Simulation summary

1. tetragonal rutile SnO2, Ga_{Sn}, charge +1, spin 1, about C2v symmetry, nucleus: Sn with 6 O at 2.05 to 2.09 Å, 3.57 Å from the atom with the most spin, mean of 4 alike: HSE06 (remark: the isotropic part lacks core polarization) principal ¹¹⁹Sn hyperfine coupling constant of smallest magnitude 9.35 MHz, principal ¹¹⁹Sn hyperfine coupling constant of intermediate magnitude 11.0 MHz, largest-magnitude principal value of the ¹¹⁹Sn hyperfine tensor 11.3 MHz